First-principles data

[r2SCAN+rVV10] unsupported 6-cation-layer (001) slab cleaved from ferroelectric o-Hf₀.₅Zr₀.₅O₂ (Pca21), polar axis c, Hf and Zr in alternate planes, 1×2 cell, with 2 × (OH⁻ added on the positive face and H⁺ added on the negative face), doped with 1 La for Hf and 1 F for O per 53 Å² cell, dopants in the outermost cation layer at the polarization's negative face (remark: not checked against measurements): d_min(La–F) = 2.85 Å, mean change in the vectors of bonds distant from the dopant sites = 0.01 Å